Calculated properties

We ran DFT (r2SCAN) on the RhTe$_{2}$/InP (001) metal-semiconductor junction and found that its interfacial energy is 0.65 J/m2.
When Pnma ZrPtGe(001) on Ibam Ba2ZnSb2(110) is calculated with r2SCAN+rVV10, the shortest interfacial contact distance is 2.68 Å and the interface dipole (ID) is 2.48 eV.